DFT results

PBE0-D3(BJ)/SMD//B3LYP-D4 with 12 explicit outer waters run on the aqueous equilibrium [Ni(C2H5O7P2)(H2O)4]⁻ ⇌ [Ni(C2H4O7P2)(H2O)4]²⁻ + H⁺, ligand, in any protonation state: 1-hydroxyethane-1,1-diphosphonate (remark: the same calculation in ωB97M-V/SMD missed its lab check; the method's mean absolute error on like measurements is 2.2 log units) finished: pKa at 25 °C = 8.9